Formula; System; Functional; Remark; Minimum W–W bond length [Å]; Longest W–W bond [Å]; Length of the W-B bond to the adsorbed species [Å]
bare W(110) surface; "surface W atom (bonded to 10 W, and to B of the adsorbate; level with the adsorbate-free surface's top heavy atom) beside the adsorbed product of the step BH3 → BH2* + H*, coverage 0.88 per nm²"; r²SCAN+rVV10; the product may have lower forms; 2.69; 3.18; 2.69